Calculated properties

At the PBEsol level, YInS2 (R-3m) shows an elastic constant C13 of 30.87 GPa, an elastic constant C33 of 93.13 GPa, an elastic constant C44 of 26.72 GPa, a Poisson's ratio (Hill average) of 0.260, a longitudinal speed of sound in a polycrystal of 4.320 km/s and a transverse speed of sound in a polycrystal of 2.460 km/s.
According to WC, TiPb2O6 (P-31m) has an elastic constant C13 of 116.0 GPa, an elastic constant C33 of 179.1 GPa, an elastic constant C44 of 97.57 GPa, a Poisson's ratio (Hill average) of 0.301, a longitudinal speed of sound in a polycrystal of 5.585 km/s and a transverse speed of sound in a polycrystal of 2.978 km/s.
At the HSE06 level, Ag2 S2 Sr1 (P-3m1) shows an elastic constant C13 of 38.10 GPa, an elastic constant C33 of 92.66 GPa, an elastic constant C44 of 25.54 GPa, a Poisson's ratio (Hill average) of 0.295, a longitudinal speed of sound in a polycrystal of 4.149 km/s and a transverse speed of sound in a polycrystal of 2.235 km/s.
According to PBEsol, MnAg8 (I4/mmm) (remark: not the ground state) has an elastic constant C13 of 107.2 GPa, an elastic constant C33 of 137.3 GPa, an elastic constant C44 of 53.03 GPa, a largest spin moment on one atom of 4.184 μB, a Poisson's ratio (Hill average) of 0.370 and a longitudinal speed of sound in a polycrystal of 3.970 km/s.
According to PBEsol, Mo2AuC (R-3m) has an elastic constant C13 of 186.8 GPa, an elastic constant C33 of 369.4 GPa, an elastic constant C44 of 99.92 GPa, a Drude plasma energy (mean over directions) of 4.854 eV, a Drude plasma energy (in the basal plane) of 4.722 eV and a Drude plasma energy (along c) of 5.108 eV.
At the PBEsol level, Ba1 Mn1 Sb1 (P4/nmm) (remark: not the ground state) shows an elastic constant C13 of 30.80 GPa, an elastic constant C33 of 54.48 GPa, an elastic constant C44 of 11.91 GPa, a largest spin moment on one atom of 3.760 μB, a Poisson's ratio (Hill average) of 0.307 and a longitudinal speed of sound in a polycrystal of 3.251 km/s.
At the PBEsol level, ordered BeMgSe1.5Te0.5 (R3m) shows an elastic constant C13 of 32.55 GPa, an elastic constant C33 of 123.0 GPa, an elastic constant C44 of 3.03 GPa and a Poisson's ratio (Hill average) of 0.391.
According to PBEsol, NiAgCu3 (R3m) has an elastic constant C13 of 104.1 GPa, an elastic constant C33 of 271.6 GPa, an elastic constant C44 of 48.49 GPa, a largest spin moment on one atom of 0.203 μB, a Poisson's ratio (Hill average) of 0.343 and a longitudinal speed of sound in a polycrystal of 5.001 km/s.
At the PBEsol level, Li3AuSe2 (R-3c) shows an elastic constant C13 of 17.08 GPa, an elastic constant C33 of 124.5 GPa, an elastic constant C44 of 13.95 GPa, a Poisson's ratio (Hill average) of 0.294, a longitudinal speed of sound in a polycrystal of 3.219 km/s and a transverse speed of sound in a polycrystal of 1.739 km/s.
At the PBEsol level, Cs1 F6 Rh1 (R-3) shows an elastic constant C13 of 3.84 GPa, an elastic constant C33 of 27.83 GPa, an elastic constant C44 of 2.83 GPa, a largest spin moment on one atom of 1.032 μB, a Poisson's ratio (Hill average) of 0.270 and a longitudinal speed of sound in a polycrystal of 2.021 km/s.
According to PBEsol, Al1 Rb1 Se2 (R-3m) has an elastic constant C13 of 23.56 GPa, an elastic constant C33 of 92.85 GPa, an elastic constant C44 of 25.38 GPa, a Poisson's ratio (Hill average) of 0.262, a longitudinal speed of sound in a polycrystal of 4.235 km/s and a transverse speed of sound in a polycrystal of 2.407 km/s.
According to HSE06, Al1 Mn2 Pb1 (I4mm) has an elastic constant C13 of 69.28 GPa, an elastic constant C33 of 219.4 GPa, an elastic constant C44 of 60.92 GPa, a Poisson's ratio (Hill average) of 0.233, a longitudinal speed of sound in a polycrystal of 5.005 km/s and a transverse speed of sound in a polycrystal of 2.954 km/s.
At the PBEsol level, Al1 Cu1 Rh2 (P4mm) shows an elastic constant C13 of 194.7 GPa, an elastic constant C33 of 239.1 GPa, an elastic constant C44 of 145.8 GPa, a Drude plasma energy (mean over directions) of 4.682 eV, a Drude plasma energy (in the basal plane) of 5.329 eV and a Drude plasma energy (along c) of 2.992 eV.
According to PBEsol, Ba1 Cu2 Li1 (R3m) has an elastic constant C13 of 17.61 GPa, an elastic constant C33 of 41.56 GPa, an elastic constant C44 of 7.18 GPa, a Drude plasma energy (mean over directions) of 3.556 eV, a Drude plasma energy (in the basal plane) of 3.965 eV and a Drude plasma energy (along c) of 2.547 eV.
At the PBEsol level, Ba1 Ga1 Sr2 (P4mm) shows an elastic constant C13 of 11.18 GPa, an elastic constant C33 of 23.16 GPa, an elastic constant C44 of 12.47 GPa, a Drude plasma energy (mean over directions) of 2.522 eV, a Drude plasma energy (in the basal plane) of 2.732 eV and a Drude plasma energy (along c) of 2.036 eV.
According to PBEsol, Cu3 Ti1 (P4/mmm) has an elastic constant C13 of 145.3 GPa, an elastic constant C33 of 191.7 GPa, an elastic constant C44 of 100.2 GPa, a Drude plasma energy (mean over directions) of 5.885 eV, a Drude plasma energy (in the basal plane) of 6.268 eV and a Drude plasma energy (along c) of 5.032 eV.